CCHC adsorbed on Rh(111) already carrying 4.0 N adatoms per square nanometre, 1.01 nm² cell by rev-vdW-DF2 => net atoms-in-molecules (AIM) charge of the adsorbate -0.52 e, adsorption-induced work function shift Δφ -0.32 eV, highest harmonic vibrational frequency of the adsorbate 3055 cm⁻¹
atomic H adsorbed on Mo(110) precovered with 2.3 (Cp) per nm², 1.75 nm² cell by rev-vdW-DF2 => net atoms-in-molecules (AIM) charge of the adsorbate -0.47 e, adsorption-induced work function shift Δφ 0.05 eV, highest harmonic vibrational frequency of the adsorbate 1192 cm⁻¹